Task: estimate the r²SCAN+rVV10//rev-vdW-DF2 result for the reaction SiH4* → SiH3* + H* on Ni-terminated δ-Ni2Si(100) (axes b < a < c) precovered with 1.9 (EtCp) per nm² (1.57 nm² cell) (remark: the same calculation in rev-vdW-DF2 missed its lab check on clean surfaces' barriers; the clean surface's cell may differ in width).
Answer: energy of the transition state less that on the clean surface, both relative to the gas 0.37 eV

Task: estimate the r²SCAN with semicore states result for an O atom (bonded to 2 In, 1 Ga and 1 Zn at 1.97 to 2.21 Å) in amorphous In-Ga-Zn oxide (In:Ga:Zn = 2:2:1) (defect-free, quenched sample 2) (remark: such values missed their lab check; a learned potential made the glass).
Answer: quadrupole coupling C_Q of ¹⁷O 1.82 MHz

Task: estimate the r²SCAN on rescaled PBEsol geometries result for an isolated [10-10] wire in vacuum, 0.93 nm in diameter, of cobalt metal (P63/mmc) (28 atoms per repeat, 300 K, current along the wire) (remark: not checked against measurements).
Answer: ballistic conductance (Fermi level shifted by -0.2 eV) 8.12 G₀, ballistic conductance (Fermi level shifted by -0.1 eV) 8.11 G₀, ballistic conductance (Fermi level shifted by +0.1 eV) 6.96 G₀ and ballistic conductance (Fermi level shifted by +0.2 eV) 6.79 G₀

Q: What does PBEsol on r²SCAN+rVV10 geometries give for Sc_Ga at the 180° (10-10) domain wall in wurtzite GaN (the zigzag inversion boundary IDB*, charge 0, one defect per 99 Å² of wall) (remark: not checked against measurements)?
A: The binding energy to the wall (positive if they attract) is 0.120 eV and the size of its energy difference between the two domains is 0.000 eV.